Computed values

We ran GGA-PBEsol on Y2AgCu (P4/mmm, no. 123) and found that its bulk modulus B_0 is 77 GPa.
When ScPdSi (P-62m, no. 189) is calculated with GGA-PBEsol, the bulk modulus B_0 is 145 GPa.
We ran GGA-PBEsol on BaSrMg4 (Imm2, no. 44) and found that its bulk modulus B_0 is 23 GPa.
When TiNbAl4 (F-43m, no. 216) is calculated with PET-MAD-S 1.6 (machine-learned potential), the bulk modulus B_0 is 130 GPa.
We ran GGA-PBEsol on Sr2HfAlO6 (Fm-3m, no. 225) and found that its bulk modulus B_0 is 167 GPa.
When ZrTiZn (P4/mmm, no. 123) is calculated with SevenNet-l3i5 (machine-learned potential), the bulk modulus B_0 is 102 GPa.
When Cs2NaInI4 (P2/m) is calculated with GGA-PBEsol, the bulk modulus B_0 is 13 GPa.
When MnFeNi10 (C2/m, no. 12) is calculated with GGA-PBEsol, the bulk modulus B_0 is 222 GPa.